Within ωB97M-V//r²SCAN+rVV10, the etch step (*O)SiF3 + HF(g) → *OH + SiF4(g) (HF breaking the last Si-O back bond; once the site has reacted with 2 HF) on amorphous SiO2 with 4.1 OH per nm² (at a site where one Si atom starts bonded to F at 1.56, F at 1.57, F at 1.57, O at 1.60 Å, 1.45 nm² cell) (remark: not checked against measurements; one patch of a glass that a learned potential made; one site of one small amorphous model; the surface is metastable, as it has a lower form) is found to have an adsorption energy before reaction (negative if bound) of -0.58 eV.